First-principles data

Task: estimate the r²SCAN+rVV10 result for Li2InAlTeSe3 (space group Pc).
Answer: formation energy from the elements -1.04 eV per atom